Calculated properties

InGaZnO4 in the amorphous phase, O atom (bonded to 3 In, 1 Ga and 1 Zn; 2.48 Å from the defect) at an O vacancy holding one H (charge +1; as H on metal; the missing O was bonded to 1 In, 1 Ga and 2 Zn; nearest metals Ga at 2.0 Å, Zn at 2.2 Å, Zn at 2.4 Å, In at 3.0 Å and Ga at 3.1 Å)
functional: r2SCAN
remark: not checked against measurements; a learned potential made the glass; without the cell's charged background, about 0.2 eV higher per unit of positive charge; with the core hole its sign may differ
O 1s binding energy shift without final-state effects, relative to the O average in the defect-free film: -0.28 eV
defect-induced initial-state shift in the O 1s binding energy of the same atom: -0.37 eV